NiAl in No. 221, Os dopant on a Ni site, element-rich limits at μ_i = μ_i(pure element) or where a vacancy formation energy reaches zero, other compounds neglected; optB86b-vdW on r2SCAN geometries (remark: not checked against measurements); heat of solution of bulk osmium at the Ni-rich limit: 0.63 eV; heat of solution of bulk osmium at the Al-rich limit: -0.44 eV
an extra Ni atom in amorphous TiSi2O6, charge +1, Fermi level at mid-gap, mean over cells' lowest sites; r2SCAN (remark: not checked against measurements; a learned potential made the glass; the glass settled further in some cells); insertion energy relative to bulk Ni: 0.56 eV; solution energy relative to a free Ni atom: -4.03 eV
Na2Si2O5 (amorphous), one triplet O2 molecule, min.-energy site, 1 cell, d(center–nearest atom) = 2.32 Å in pristine glass, min. contact d(O···Na) = 2.45 Å; r2SCAN on r2SCAN+rVV10 geometries (remark: not checked against measurements; a learned potential made the glass; the search can miss sites where the gas takes an electron or reacts); E_sol (vs. free gas, < 0 if bound): 0.24 eV
an extra Co atom in amorphous HfAl2O5, charge +3, Fermi level at mid-gap, mean over cells' lowest sites; PBEsol on r2SCAN geometries (remark: not checked against measurements; a learned potential made the glass); insertion energy relative to bulk Co: 2.80 eV; solution energy relative to a free Co atom: -3.02 eV
ScAl in No. 221, Bi dopant on a Sc site, element-rich limits at μ_i = μ_i(pure element) or where a vacancy formation energy reaches zero, other compounds neglected; r2SCAN (remark: not checked against measurements; may not be converged with the cell's size); heat of solution of bulk bismuth at the Sc-rich limit: 2.51 eV; heat of solution of bulk bismuth at the Al-rich limit: 1.52 eV
an extra Mg atom in amorphous MoN, relaxed from the largest voids, mean over sites; r2SCAN (remark: not checked against measurements; a learned potential made the glass; the glass settled further at some sites); insertion energy relative to bulk Mg: -0.93 eV
Mo2C in No. 60, Ag dopant on a C site; PBEsol on r2SCAN geometries (remark: not checked against measurements); defect formation energy of dissolved Ag, carbon chemical potential from diamond, Ag from its bulk: 7.45 eV
an extra La atom in amorphous CaMgSi2O6, charge +1, Fermi level at mid-gap, mean over cells' lowest sites; PBEsol on r2SCAN geometries (remark: not checked against measurements; a learned potential made the glass); insertion energy relative to bulk La: -2.67 eV; solution energy relative to a free La atom: -7.41 eV
ZrC in No. 225, Re dopant on a Zr site; RPBE on r2SCAN geometries (remark: not checked against measurements); solution energy of Re relative to bulk Re and bulk Zr: 2.96 eV
TaB2 in P6/mmm, O trapped at a vacancy of Ta, O next to 2 B, including the vacancy's formation, O taken from O2 gas, removed Ta referred to the pure element; RPBE on rescaled r2SCAN geometries (remark: not checked against measurements; the real crystal is probably full of vacancies, unlike this ideal one); solution energy without ZPE correction: 1.00 eV; energy of solution corrected for zero-point vibrations using r2SCAN frequencies: 1.07 eV
NbSi2 in No. 180, Sn dopant on a Nb site, element-rich limits at μ_i = μ_i(pure element) or where a vacancy formation energy reaches zero, other compounds neglected; r2SCAN (remark: not checked against measurements); heat of solution of bulk tin at the Nb-rich limit: 5.50 eV; heat of solution of bulk tin at the Si-rich limit: 3.89 eV
IrO2 in No. 136, Si dopant on an O site, element-rich limits at μ_i = μ_i(pure element) or where a vacancy formation energy reaches zero, other compounds neglected; PBEsol on r2SCAN geometries (remark: not checked against measurements); heat of solution of bulk silicon at the Ir-rich limit: 2.18 eV; heat of solution of bulk silicon at the O-rich limit: 3.51 eV
TaSi2 in No. 180, Ga dopant on a Si site, element-rich limits at μ_i = μ_i(pure element) or where a vacancy formation energy reaches zero, other compounds neglected; optB86b-vdW on r2SCAN geometries (remark: not checked against measurements); heat of solution of bulk gallium at the Ta-rich limit: -0.35 eV; heat of solution of bulk gallium at the Si-rich limit: 0.33 eV
interstitial Ta in a-SiN:H with 20 at.% H, total charge +3, E_F halfway between the band edges, sample mean over cells with the metal at each cell's lowest-energy site; r2SCAN (remark: not checked against measurements; the glass is a bond-switching model; the glass settled further in some cells); insertion energy relative to bulk Ta: 4.99 eV; solution energy relative to a free Ta atom: -2.93 eV
OsAl in No. 221, Sb dopant on an Al site; RPBE on r2SCAN geometries (remark: not checked against measurements); solution energy of Sb relative to bulk Sb and bulk Al: 1.90 eV
Au in No. 225, F in an interstitial position, most favorable site, F 4-fold coordinated to Au, μ_F referenced to HF consumed and H2 formed; r2SCAN+rVV10 on rescaled r2SCAN geometries (remark: not checked against measurements); solution energy without ZPE correction: 2.66 eV; energy of solution corrected for zero-point vibrations using r2SCAN frequencies: 2.60 eV
amorphous TiSi2O6, one NO molecule, at one cell's lowest site, centred 2.58 Å from the nearest atom of the undisturbed glass, closest contact N to Ti 2.45 Å; rev-vdW-DF2 on r2SCAN+rVV10 geometries (remark: not checked against measurements; a learned potential made the glass; the search can miss sites where the gas takes an electron or reacts); E_sol (vs. free gas, < 0 if bound): -0.39 eV
ZrSi2 in No. 63, Sn dopant on a Si site, most stable of the symmetry-inequivalent sites, chemical-potential limits from the pure elements or the onset of spontaneous vacancies, other compounds neglected; optB86b-vdW on r2SCAN geometries (remark: not checked against measurements); heat of solution of bulk tin at the Zr-rich limit: -0.34 eV; heat of solution of bulk tin at the Si-rich limit: 0.67 eV
NiSi in No. 62, bromine trapped by the silicon vacancy, Br coordinated by 6 Ni and 2 Si, vacancy formation energy included, Br referenced to Br2 gas and removed Si to elemental Si; r2SCAN (remark: not checked against measurements); solution energy without ZPE correction: 3.18 eV; E_sol (with ZPE): 3.20 eV
NbC in Fm-3m, Os on Nb's site; PBEsol on r2SCAN geometries (remark: not checked against measurements; the ideal crystal is unstable in this method); solution energy of Os relative to bulk Os and bulk Nb: 3.77 eV
La interstitial in a-HfSiO4, total charge +1, E_F halfway between the band edges, sample mean over cells with the metal at each cell's lowest-energy site; HSE06 on r2SCAN geometries (remark: not checked against measurements; a learned potential made the glass; charge or spin leaves the guest in some cells); solution energy relative to a free La atom: -7.06 eV
PtAl2 in No. 225, La dopant on a Pt site; r2SCAN (remark: not checked against measurements); solution energy of La relative to bulk La and bulk Pt: 3.71 eV
RhAl in No. 221, Ru dopant on an Al site, element-rich limits at μ_i = μ_i(pure element) or where a vacancy formation energy reaches zero, other compounds neglected; r2SCAN (remark: not checked against measurements); heat of solution of bulk ruthenium at the Rh-rich limit: 1.55 eV; heat of solution of bulk ruthenium at the Al-rich limit: 3.34 eV
TiTaN2 in No. 141, In dopant on a Ti site, ordered alloy; r2SCAN (remark: not checked against measurements); solution energy of In relative to bulk In and bulk Ti: 5.43 eV
an extra Ru atom in amorphous Y2O3, charge -1, Fermi level at mid-gap, mean over cells' lowest sites; r2SCAN (remark: not checked against measurements; a learned potential made the glass; charge or spin leaves the guest in some cells; the glass settled further in some cells); insertion energy relative to bulk Ru: 4.70 eV; solution energy relative to a free Ru atom: -1.57 eV
GeSe2 (amorphous), one Cl2 molecule, min.-energy site, 1 cell, d(center–nearest atom) = 3.47 Å in pristine glass, min. contact d(Cl···Se) = 2.85 Å; PBE0-D3(BJ) on r2SCAN+rVV10 geometries (remark: not checked against measurements; a learned potential made the glass; for the intact gas, which may also react with the glass); E_sol (vs. free gas, < 0 if bound): -0.57 eV
Ti5Si3 in No. 193, Y dopant on a Si site; optB86b-vdW on r2SCAN geometries (remark: not checked against measurements); solution energy of Y relative to bulk Y and bulk Si: 5.06 eV
Ta5N6 in No. 193, O in an interstitial position, lowest-energy site, O referenced to gas-phase O2; r2SCAN+rVV10 on rescaled r2SCAN geometries (remark: not checked against measurements; the real crystal is probably full of vacancies, unlike this ideal one); solution energy without ZPE correction: 0.59 eV; energy of solution corrected for zero-point vibrations using r2SCAN frequencies: 0.65 eV
MoN in No. 62, phosphorus trapped by the nitrogen vacancy, P coordinated by 6 Mo and 6 N, vacancy formation energy included, P referenced to P2 gas and removed N to elemental N; PBEsol on rescaled r2SCAN geometries (remark: not checked against measurements; the defect's cell may have distorted, which slightly raises its energy); solution energy without ZPE correction: 1.48 eV; energy of solution corrected for zero-point vibrations using r2SCAN frequencies: 1.54 eV
an extra Ni atom in amorphous HfAl2O5, charge +3, Fermi level at mid-gap, mean over cells' lowest sites; r2SCAN (remark: not checked against measurements; a learned potential made the glass; the glass settled further in some cells); insertion energy relative to bulk Ni: 2.98 eV; solution energy relative to a free Ni atom: -1.61 eV
TiSi2 in No. 70, Re in an interstitial position; optB86b-vdW on r2SCAN geometries (remark: not checked against measurements; it pushes an atom of Ti off its site); heat of solution of Re from bulk rhenium: 2.90 eV
extra Ir atom in hydrogenated amorphous silicon carbide (SiC:H) with 42% H, total charge -1, E_F halfway between the band edges, sample mean over cells with the metal at each cell's lowest-energy site; DD-PBE0 on r2SCAN geometries (remark: not checked against measurements; the glass is a bond-switching model); solution energy relative to a free Ir atom: -5.79 eV